Computed values

When a free-standing (001) film of 3 cation layers cut from tetragonal (P42/nmc) Hf0.5Zr0.5O2 (indexed on a 3.6 × 3.6 × 5.2 Å cell, Hf and Zr in alternate planes, bare) is calculated with r2SCAN+rVV10 (remark: not checked against measurements), the surface stress along the cell's 5.06 Å edge (positive if tensile) is 1.89 N/m, the surface stress perpendicular to the cell's 5.06 Å edge (positive if tensile) is 1.94 N/m and the magnitude of the shear surface stress along the cell's 5.06 Å edge is 0.02 N/m.
We ran r2SCAN+rVV10 on a free-standing (101) film of 12 cation layers cut from polar orthorhombic (Pca21) ZrO2 (polar axis c, 1×2 cell, with 1 × (O²⁻ added on the positive face and O²⁻ taken off on the negative face) per 74 Å² cell) (remark: not checked against measurements) and found that its surface stress along the cell's 5.06 Å edge (positive if tensile) is -1.07 N/m, its surface stress perpendicular to the cell's 5.06 Å edge (positive if tensile) is 4.00 N/m and its magnitude of the shear surface stress along the cell's 5.06 Å edge is 0.61 N/m.